compound	symmetry	functional	result
tetragonal InAuAg₂Mg₂Sc₂	P4̄m2	DFT-r2SCAN	unscreened Drude plasma energy 4.58 eV; smallest eigenvalue of the unscreened plasma frequency tensor 4.35 eV; lowest plasmon excitation energy 11.56 eV; −Re(ε)/Im(ε) at a wavelength of 633 nm 0.45; solar energy absorption of an opaque layer 40 %; visible transmittance T_vis at a film thickness of 10 nm 43 %
monoclinic intermetallic Ca₂RhZn	P2₁/m	DFT-r2SCAN	unscreened Drude plasma energy 3.61 eV; smallest eigenvalue of the unscreened plasma frequency tensor 2.65 eV; lowest plasmon excitation energy 8.07 eV; −Re(ε)/Im(ε) at a wavelength of 633 nm 0.34; solar energy absorption of an opaque layer 43 %; visible transmittance T_vis at a film thickness of 10 nm 34 %
orthorhombic intermetallic Ca₄CoSn₈	Pmm2	DFT-r2SCAN	unscreened Drude plasma energy 3.56 eV; smallest eigenvalue of the unscreened plasma frequency tensor 1.88 eV; lowest plasmon excitation energy 13.07 eV; −Re(ε)/Im(ε) at a wavelength of 633 nm 0.75; solar energy absorption of an opaque layer 33 %; visible transmittance T_vis at a film thickness of 10 nm 31 %
SrNi2Zn2	Fddd	DFT-r2SCAN	unscreened Drude plasma energy 3.02 eV; smallest eigenvalue of the unscreened plasma frequency tensor 2.85 eV; lowest plasmon excitation energy 11.16 eV; −Re(ε)/Im(ε) at a wavelength of 633 nm 0.35; solar energy absorption of an opaque layer 39 %; visible transmittance T_vis at a film thickness of 10 nm 30 %
Ni3PtN	Pm-3m	DFT-r2SCAN	unscreened Drude plasma energy 4.81 eV; −Re(ε)/Im(ε) at a wavelength of 633 nm 0.38; solar energy absorption of an opaque layer 38 %; visible transmittance T_vis at a film thickness of 10 nm 35 %; mean imaginary part of the interband dielectric function from 800 to 2500 nm 41
orthorhombic hafnium tantalum phosphide (HfTa₂P)	Cmcm	DFT-r2SCAN	unscreened Drude plasma energy 3.93 eV; smallest eigenvalue of the unscreened plasma frequency tensor 3.70 eV; lowest plasmon excitation energy 20.59 eV; solar energy absorption of an opaque layer 46 %; visible transmittance T_vis at a film thickness of 10 nm 23 %; width of the photon-energy range with hyperbolic dispersion 0.00 eV
orthorhombic Ir₄Zr₃Ge₂Si₂	Immm	DFT-r2SCAN	unscreened Drude plasma energy 3.42 eV; smallest eigenvalue of the unscreened plasma frequency tensor 2.56 eV; lowest plasmon excitation energy 20.96 eV; solar energy absorption of an opaque layer 49 %; visible transmittance T_vis at a film thickness of 10 nm 24 %; width of the photon-energy range with hyperbolic dispersion 0.00 eV
monoclinic intermetallic Y₂RhAl	P2₁/m	DFT-r2SCAN	unscreened Drude plasma energy 3.12 eV; smallest eigenvalue of the unscreened plasma frequency tensor 2.52 eV; lowest plasmon excitation energy 13.37 eV; −Re(ε)/Im(ε) at a wavelength of 633 nm 0.60; solar energy absorption of an opaque layer 38 %; visible transmittance T_vis at a film thickness of 10 nm 35 %
orthorhombic intermetallic La₃Pd₃Pt	Imm2	DFT-r2SCAN	unscreened Drude plasma energy 3.14 eV; lowest plasmon excitation energy 10.23 eV; solar energy absorption of an opaque layer 48 %; visible transmittance T_vis at a film thickness of 10 nm 26 %; width of the photon-energy range with hyperbolic dispersion 0.00 eV; mean imaginary part of the interband dielectric function from 800 to 2500 nm 25
MgNb2Rh3	P4/mmm	DFT-r2SCAN	unscreened Drude plasma energy 5.65 eV; smallest eigenvalue of the unscreened plasma frequency tensor 4.94 eV; lowest plasmon excitation energy 12.28 eV; −Re(ε)/Im(ε) at a wavelength of 633 nm 0.10; solar energy absorption of an opaque layer 36 %; visible transmittance T_vis at a film thickness of 10 nm 17 %
trigonal intermetallic Hf₃V₈Mo	P3m1	DFT-r2SCAN	unscreened Drude plasma energy 2.41 eV; smallest eigenvalue of the unscreened plasma frequency tensor 2.19 eV; lowest plasmon excitation energy 9.89 eV; −Re(ε)/Im(ε) at a wavelength of 633 nm 0.09; solar energy absorption of an opaque layer 35 %; visible transmittance T_vis at a film thickness of 10 nm 13 %
tetragonal intermetallic RhCu₆Au	P4/mmm	DFT-r2SCAN	unscreened Drude plasma energy 5.41 eV; smallest eigenvalue of the unscreened plasma frequency tensor 5.35 eV; −Re(ε)/Im(ε) at a wavelength of 633 nm 0.57; solar energy absorption of an opaque layer 32 %; visible transmittance T_vis at a film thickness of 10 nm 23 %; width of the photon-energy range with hyperbolic dispersion 0.00 eV
orthorhombic intermetallic Ti₄RhCu	Cmmm	DFT-r2SCAN	unscreened Drude plasma energy 2.94 eV; smallest eigenvalue of the unscreened plasma frequency tensor 2.86 eV; lowest plasmon excitation energy 15.74 eV; −Re(ε)/Im(ε) at a wavelength of 633 nm 0.07; solar energy absorption of an opaque layer 38 %; visible transmittance T_vis at a film thickness of 10 nm 16 %
hexagonal intermetallic LaPt₄Al₆	P6̄m2	DFT-r2SCAN	unscreened Drude plasma energy 4.70 eV; smallest eigenvalue of the unscreened plasma frequency tensor 3.80 eV; lowest plasmon excitation energy 16.19 eV; −Re(ε)/Im(ε) at a wavelength of 633 nm 0.29; solar energy absorption of an opaque layer 38 %; visible transmittance T_vis at a film thickness of 10 nm 32 %
tetragonal yttrium scandium oxide (Y₂Sc₂O)	P4/mmm	DFT-r2SCAN	unscreened Drude plasma energy 3.35 eV; smallest eigenvalue of the unscreened plasma frequency tensor 3.16 eV; lowest plasmon excitation energy 8.35 eV; −Re(ε)/Im(ε) at a wavelength of 633 nm 0.08; solar energy absorption of an opaque layer 46 %; visible transmittance T_vis at a film thickness of 10 nm 35 %
rhombohedral strontium iridium boride (SrIr₁₂B₆)	R3̄m	DFT-r2SCAN	unscreened Drude plasma energy 2.92 eV; smallest eigenvalue of the unscreened plasma frequency tensor 2.77 eV; lowest plasmon excitation energy 22.13 eV; solar energy absorption of an opaque layer 42 %; visible transmittance T_vis at a film thickness of 10 nm 18 %; width of the photon-energy range with hyperbolic dispersion 0.00 eV